formula & symmetry & system & theory & near-Fermi-level density of states (DOS, window half-width ≈ 0.4 eV) [states/eV per atom] \\
\hline
BaIr$_{4}$Ge$_{6}$ & No. 121 & - & DFT-PBEsol & 0.250 \\
TaMo$_{7}$N$_{8}$ & No. 8 & neutral vacancy on the Mo sublattice (V$_{Mo}$) (site 3 of 5), supercell of 32 atoms & DFT-PBEsol & 0.423 \\
Pd$_{14}$CuBi & No. 38 & neutral Bi on the Pd site (Bi$_{Pd}$) (site 7 of 7), supercell of 32 atoms & DFT-PBEsol & 1.177 \\
Pd$_{5}$AuAs & No. 123 & - & SCAN & 0.524 \\